According to PET-OMat-S (machine-learned potential), monoclinic Cd₃HgMgSe₅ (cadmium mercury magnesium selenide) in Cm, no. 8 has a G_Hill of 15.24 GPa, a Hill-averaged Young's modulus of 40.98 GPa, a Γ-point frequency of the computational cell's topmost phonon branch of 267.1 1/cm, an isotropic Poisson ratio (VRH) of 0.345, a polycrystalline longitudinal sound velocity of 3.452 km s⁻¹ and a speed of sound (shear waves, polycrystal) of 1.681 km s⁻¹.
At the PBEsol+D3(BJ) level, beta-mercury sulfide shows a G_Hill of 14.06 GPa, a Hill-averaged Young's modulus of 39.39 GPa, an elastic constant C11 of 75.35 GPa, an elastic constant C12 of 61.15 GPa, an elastic constant C44 of 22.17 GPa and an isotropic Poisson ratio (VRH) of 0.400. When it is measured, the C11 is 81.3 GPa (cubic), the C12 is 62.2 GPa (cubic) and the C44 is 26.4 GPa (cubic).
According to PET-MAD-S 1.6 (machine-learned potential), InGaNAs in R3m has a G_Hill of 20.97 GPa, a Hill-averaged Young's modulus of 57.65 GPa, an elastic constant C11 of 84.42 GPa, an elastic constant C12 of 57.08 GPa, an elastic constant C13 of 69.45 GPa and an elastic constant C33 of 178.9 GPa.
According to PET-MAD-S 1.6 (machine-learned potential), monoclinic Si₅C₃Ge₂ in Cm, no. 8 has a G_Hill of 98.91 GPa, a Hill-averaged Young's modulus of 240.1 GPa, an isotropic Poisson ratio (VRH) of 0.214 and a Vickers hardness predicted by an empirical model of 14.94 GPa.
At the SevenNet-l3i5+D3(BJ) (machine-learned potential) level, tetragonal Ba₄Hf₂ZrPbO₁₂ in I4/mmm, no. 139 shows a G_Hill of 86.93 GPa, a Hill-averaged Young's modulus of 218.7 GPa and a Γ-point frequency of the computational cell's topmost phonon branch of 774.0 1/cm.
According to SevenNet-0 (machine-learned potential), trigonal Ru-Co-Ni-Al compound Ru₃Co₂NiAl₆ in P3̄m1, no. 164 has a G_Hill of 52.32 GPa, a Hill-averaged Young's modulus of 144.2 GPa, an elastic constant C11 of 279.0 GPa, an elastic constant C12 of 160.8 GPa, an elastic constant C13 of 146.4 GPa and an elastic constant C33 of 307.9 GPa.
At the SevenNet-0 (machine-learned potential) level, tetragonal H₄Pb₂CuO₄BrCl in P4mm, no. 99 shows a G_Hill of 8.59 GPa, a Hill-averaged Young's modulus of 23.36 GPa, an elastic constant C11 of 63.87 GPa, an elastic constant C12 of 21.09 GPa, an elastic constant C13 of 14.38 GPa and an elastic constant C33 of 35.40 GPa.
According to MACE-MPA-0 (machine-learned potential), monoclinic Nb-Mo compound Nb₃Mo₄ in C2/m, no. 12 has a G_Hill of 85.11 GPa, a Hill-averaged Young's modulus of 230.4 GPa, an isotropic Poisson ratio (VRH) of 0.354, a polycrystalline longitudinal sound velocity of 6.307 km s⁻¹, a speed of sound (shear waves, polycrystal) of 3.000 km s⁻¹ and a Debye temperature from elastic wave velocities of 393.7 K.
At the PET-MAD-S 1.6 (machine-learned potential) level, CsRbPdCl6 in F-43m shows a G_Hill of 7.14 GPa, a Hill-averaged Young's modulus of 17.86 GPa, a Γ-point frequency of the computational cell's topmost phonon branch of 335.2 1/cm, an isotropic Poisson ratio (VRH) of 0.250, a polycrystalline longitudinal sound velocity of 2.511 km s⁻¹ and a speed of sound (shear waves, polycrystal) of 1.449 km s⁻¹.
According to Stillinger-Weber (force field), trigonal HgZnSe₂ (mercury zinc selenide) in P3m1, no. 156 has a G_Hill of 22.50 GPa, a Hill-averaged Young's modulus of 59.87 GPa, an elastic constant C11 of 100.4 GPa, an elastic constant C12 of 47.17 GPa, an elastic constant C13 of 38.56 GPa and an elastic constant C33 of 84.46 GPa.
According to Stillinger-Weber (force field), trigonal Zn₂SeTe in P3m1, no. 156 has a G_Hill of 32.72 GPa, a Hill-averaged Young's modulus of 86.14 GPa, an elastic constant C11 of 132.3 GPa, an elastic constant C12 of 63.27 GPa, an elastic constant C13 of 49.14 GPa and an elastic constant C33 of 118.8 GPa.
At the DFT-LDA level, rhombohedral GeSb₂S₂Te₂ in R3m, no. 160 shows a G_Hill of 28.69 GPa, a Hill-averaged Young's modulus of 71.81 GPa, an elastic constant C11 of 95.25 GPa, an elastic constant C12 of 32.11 GPa, an elastic constant C13 of 32.54 GPa and an elastic constant C33 of 59.35 GPa.
At the SevenNet-0 (machine-learned potential) level, Al2CTe in R3m shows a G_Hill of 18.67 GPa, a Hill-averaged Young's modulus of 46.82 GPa, an elastic constant C11 of 98.63 GPa, an elastic constant C12 of 33.28 GPa, an elastic constant C13 of 12.68 GPa and an elastic constant C33 of 29.00 GPa.
According to PBE+D3, zinc blende aluminum arsenide has a G_Hill of 39.99 GPa, a Hill-averaged Young's modulus of 100.7 GPa, an elastic constant C11 of 105.5 GPa, an elastic constant C12 of 51.93 GPa, an elastic constant C44 of 52.34 GPa and an isotropic Poisson ratio (VRH) of 0.259. When it is measured, the shear modulus is 42.4 GPa, the Young's modulus is 116 GPa, the C11 is 119.9 GPa (zincblende), the C12 is 57.5 GPa (zincblende), the C44 is 59.4 GPa (cubic, 298 K) and the Poisson's ratio is 0.26 (zincblende).
At the PET-OMAD-S (machine-learned potential) level, Cs4SnGeI7Cl5 in P1 shows a G_Hill of 4.09 GPa, a Hill-averaged Young's modulus of 10.61 GPa, a Γ-point frequency of the computational cell's topmost phonon branch of 274.7 1/cm, a mixing enthalpy with respect to R3̄m Cs₄SnGeCl₁₂ and R3̄m Cs₄SnGeI₁₂ of 22.13 meV/atom, an isotropic Poisson ratio (VRH) of 0.298 and a polycrystalline longitudinal sound velocity of 1.808 km s⁻¹.
According to PET-MAD-S 1.6+D3(BJ) (machine-learned potential), monoclinic Bi₄S₃Te₃ in Cm, no. 8 has a G_Hill of 18.22 GPa, a Hill-averaged Young's modulus of 46.42 GPa and an isotropic Poisson ratio (VRH) of 0.274.